Computed values

[LAK + Landauer transport] B at the [1-10]-tilt Σ3 (112) coherent twin boundary in body-centered cubic Mo, interstitial solute, areal density 2.74 nm⁻² (remark: the same calculation in r2SCAN missed its lab check on pure metals' clean boundaries; may not be converged): solute-induced increase in specific grain boundary resistance = 0.12 fΩ m², areal resistance = 0.797 fΩ m², mean electron reflection probability = 47.9 %, Landauer conductance per unit cross-sectional area = 0.6011 ×10¹⁵ S/m²
[LAK + Landauer transport] Ru substituting for Al at the asymmetric 52.2° grain boundary (3 -4 0)/(2 -11 10) (Σ75) in CsCl-type RuAl, lowest arrangement found, 5.99 antisite atoms per nm² (remark: the same calculation in r2SCAN missed its lab check on pure metals' clean boundaries; includes any change in the boundary's own structure; without spin, though a magnetic state lies lower): solute-induced increase in specific grain boundary resistance = 0.388 fΩ m²